formula	space group	system	functional	remark	result
otherwise H-covered Si(001)-2×1	-	band of the Si-Ge stretch of GeH3 bonded to Si (mixed with the motion of the slab's own bonds; one mode per cell) at the reacting site after the step Ge2H6(g) → GeH3* + GeH3* (at the two atoms of one dimer (bare Si and bare Ge)), 2.4 nm² cell	DFT-PBEsol	the product may have lower forms	mean internuclear distance r of the bonds taking part in the stretch 2.375 Å
an extra Rh atom in amorphous Ta2O5	-	charge +1, Fermi level at mid-gap, mean over cells' lowest sites	DD-PBE0 on r²SCAN geometries	not checked against measurements; a learned potential made the glass	solution energy (atomic Rh reference) -3.53 eV
gas-phase proton-transfer reaction WBr4I + HI → WBr3I2 + HBr	-	-	r²SCAN-D4//ωB97X-D3(BJ)	the same calculation in ωB97M-V missed its lab check on transition metals' reaction enthalpies; strong spin-orbit coupling is left out	ΔH_rxn at 298 K 6.6 kJ/mol
Nb adatom at a close-packed Ni(100) step	-	-	r²SCAN+rVV10	this method missed its lab check on barriers; the adatom is metastable, as it's lower once it enters or rearranges the surface	migration barrier on the upper terrace, by hopping 0.872 eV; edge-diffusion activation barrier at the lower step edge (hop mechanism) 0.449 eV; energy barrier for an adatom at the upper step edge to hop down to the lower terrace 1.665 eV; excess energy of the hop-down transition state over the terrace-hop transition state 1.135 eV; step-down diffusion barrier via atomic exchange, relative to the upper-edge site 0.538 eV; ES barrier for descent by exchange, E_saddle(step) − E_saddle(terrace) 0.008 eV
the reaction CHCHO* → HCO* + CH* on Rh(100)	-	-	r²SCAN+rVV10//rev-vdW-DF2	not checked against measurements	ΔE of reaction with adsorbates at infinite separation -0.77 eV
gas-phase reaction Ru(CO)4(PMe3) → Ru(CO)4 + PMe3	-	-	a collision-limit estimate on ωB97M-V//PBE0-D3(BJ)	not checked against measurements	maximum possible log10 k∞ at 200 °C, k∞ in s⁻¹ -0.7
amorphous indium zinc oxide with an atomic In:Zn ratio of 1:2	-	H atom (of a hydroxyl; nearest O at 1.028 and 1.52 Å; its O has Zn at 1.95 Å (which has 4 O), Zn at 1.97 Å (4 O), Zn at 2.03 Å (4 O)) at interstitial H (charge +1; as a hydroxyl; nearest metals Zn at 2.3 Å, Zn at 2.4 Å, Zn at 2.6 Å, Zn at 2.6 Å and Zn at 2.6 Å)	HSE06 on r²SCAN geometries	such values missed their lab check, which had only other elements; a learned potential made the glass	²H quadrupolar coupling constant (C_Q) 0.135 MHz; quadrupole asymmetry parameter η 0.07
corundum (Al2O3)	-	mercury-on-aluminum substitution, charge +2, spin 1/2, about C1 symmetry, nucleus: Hg with 6 O at 2.00 to 2.18 Å, part of the defect, 2.18 Å from the atom with the most spin	r²SCAN on HSE06 geometries	-	N↑ − N↓ in the atom's Voronoi cell 0.179 electrons
In-Ga-Zn oxide (amorphous, 3:1:2 metal atomic ratio)	-	O atom (neighbours Zn at 2.04 Å (which has 5 O), In at 2.10 Å (5 O), In at 2.18 Å (5 O), In at 2.28 Å (5 O); 2.36 Å from the defect) at an O vacancy (charge +2; the missing O was bonded to 4 In; nearest metals In at 2.3 Å, In at 2.4 Å, In at 2.5 Å, In at 2.6 Å and Ga at 3.5 Å)	LAK with a full core hole on r²SCAN geometries	such values missed their lab check; a learned potential made the glass	O K-edge XANES onset shift (same atom, with defect minus without) -0.28 eV; shift in the center of gravity of the O K-edge absorption relative to the same atom without the defect -0.17 eV
Σ37 (43-70) twin boundary in WC-type TaN	-	-	PBEsol + Landauer transport	the same calculation in r2SCAN missed its lab check on pure metals' clean boundaries; sensitive to the cell, as the crystal has few channels	Sharvin-corrected specific resistance 125 fΩ m²; electron reflection coefficient R (mean) 85.0 %; ballistic Landauer conductance per unit area 0.006782 ×10¹⁵ S/m²
OH,H-passivated GaAs(110) (1 OH per outermost Ga, 1 H per outermost As)	-	recoil ejection of Ga(OH) from the surface, whole Ga(OH) group kicked along the outward surface normal, 3 Ga–As bonds to the surface, group's Ga atom 1.94 Å below the topmost atom, 1.35 nm² cell, 0 K	r²SCAN molecular dynamics	not checked against measurements	est. post-escape outward K.E. of Ga(OH) (recoil energy 7.869 eV) 2.19 eV
2H-WSe2	P6_3/mmc	vacancy-rhenium pair (V_Se–Re_W), 2H polytype, at the measured lattice, charge +1, atom: Re with 5 Se at 2.47 to 2.51 Å and 2 W at 3.07 Å, part of the defect	PBEsol ΔSCF on r²SCAN geometries	such values missed their lab check, which had only other elements; the frozen core may make Re's shifts too large; less sure, as charge may have moved towards the hole	Re 4f XPS chemical shift vs. Re on the W site (q = +1) -0.18 eV